Simulation summary

Calculations on MgGa (No. 88) (r²SCAN geometry) with r²SCAN with spin–orbit coupling yield an average carrier speed at the Fermi level of 8.39 ×10⁵ m/s.